Calculated properties

Calculations on substitutional Si on the Ga site plus added H near the a-SiO<sub>2</sub>/a-InGaZnO<sub>4</sub> heterointerface (interface model 2) (distance from interface 1 into the amorphous InGaZnO<sub>4</sub>: 4.2 Å) with HSE06 hybrid DFT (remark: one site in one model; not checked against measurements) yield an E<sub>b</sub> (positive if bound) vs. interstitial H 5.0 Å into amorphous InGaZnO<sub>4</sub>, E<sub>F</sub> at the valence band maximum of amorphous InGaZnO<sub>4</sub> of -0.16 eV, an E<sub>b</sub>(H) referenced to H interstitial 5.0 Å inside a-InGaZnO<sub>4</sub>, bound > 0, E<sub>F</sub> = midgap of a-InGaZnO<sub>4</sub> of -0.16 eV and a binding energy of H relative to interstitial H at 5.0 Å into the amorphous InGaZnO<sub>4</sub>, positive for bound, E<sub>F</sub> at the a-InGaZnO<sub>4</sub> CBM of -0.16 eV.